Computed values

reaction MoCp2Cl2* + Al(CH3)3* → MoCp2Cl* + Al(CH3)3Cl* on Mo(110) / optB88-vdW//rev-vdW-DF2 (remark: the same calculation in rev-vdW-DF2 missed its lab check; the barrier may be far too high, as the path may not begin at the reactant's lowest pose; only an estimate, as no saddle converged) / energy barrier measured from the isolated adsorbed reactants: 0.51 eV
reaction Rh(hfac)(CO)2* + O* → Rh(CO)2* + CF3C(O)2CHC(CF3)O* on Rh(211) precovered with 5.6 O per nm², 1.78 nm² cell, hfac: hexafluoroacetylacetonate / rev-vdW-DF2 (remark: this method missed its lab check on clean surfaces' barriers; the layer rearranges into a higher form than its reference, and a lower one may exist; the barrier may be too low, as DFT didn't follow the whole path; DFT didn't follow the whole path) / energy barrier measured from the isolated adsorbed reactants: 1.16 eV
the reaction IrCp(CO)2* + O* → IrCp(CO)* + CO2* on Ir(211) precovered with 7.7 O per nm², 1.82 nm² cell / rev-vdW-DF2 (remark: this method missed its lab check on clean surfaces' barriers; an adsorbed state may be short-lived; the barrier may be too low, as DFT didn't follow the whole path; DFT didn't follow the whole path) / energy barrier measured from the isolated adsorbed reactants: 1.83 eV